Q: What does DFT (LDA) give for tetragonal B₃N₂P in #119?
A: The mean electron mass is 0.42 electron masses.